First-principles data

HSEsol predicts that AuCuGa (space group P3m1) has a cell volume per atom of 14.7 Å³/atom. r²SCAN predicts that BaAgZnAs₂ (space group I-4m2) has a ρ_calc of 6.535 g/cm³, a mean nearest-neighbour (NN) spacing of 2.797 Å, a unit-cell parameter a of 4.283 Å, a lattice parameter c of 12.75 Å and a mean bond length between the Ag site and its 4 nearest neighbours of 2.633 Å. LDA gives MgSiO3 (space group R3c) (at 4.5 GPa) a calculated E_gap of 5.86 eV. Measurements on MgSiO3 (enstatite, Pbca) at ambient pressure find a band gap of 8.8 eV (300 K, normal-incidence specular reflectance). PET-MAD-S 1.6 (machine-learned potential) predicts that BaLa2Cu (space group P4mm) has a G_VRH of 11.06 GPa, a VRH Young's modulus of 28.87 GPa, a C11 of 46.74 GPa, a C12 of 12.42 GPa, a C13 of 17.55 GPa and a C33 of 34.41 GPa. PBEsol predicts that SrPdAg₄ (space group P-6m2) (-3% equibiaxial strain in (10-10)) (remark: without LO-TO splitting) has a highest optical phonon frequency at Γ of 231 cm⁻¹. GFN1-xTB (tight binding) gives GaAl₃As₃Sb (space group R3m) an incompressibility of 55 GPa. MACE-MPA-0 (machine-learned potential) predicts that ScZn3AlO6 (space group R3m) (remark: without LO-TO splitting) has a highest optical phonon frequency at Γ of 636 cm⁻¹. optPBE-vdW predicts that YKSTe (space group R3m) has a cell volume per atom of 31.1 Å³/atom. LDA (VWN) predicts that tantalum digermanide (space group I4/mmm) has a near-Fermi-level density of states (DOS, window half-width ≈ 0.2 eV) of 0.282 states/eV per atom and an average Fermi velocity of 7.730 10⁵ m/s. PBEsol predicts that Zr₂VRh (space group P4/mmm) has a cell volume per atom of 17.3 Å³/atom. r²SCAN gives AuCd₄ (space group I4/mmm) a cell volume per atom of 20.7 Å³/atom. DD-RSH-CAM predicts that Na₂PbI₄ (space group Cmmm) has a calculated lowest direct band-gap energy E_dir of 4.606 eV.